Calculations on wurtzite-structure AlN containing 16.7 at.% magnesium and 16.7 at.% silicon relative to total cations ((0001) film, biaxial strain ε = -3%, one quasi-random cation arrangement in an Al32Mg8Si8N48 cell) with r2SCAN+rVV10 yield a mean atomic charge of Si from Bader analysis of 3.17 e.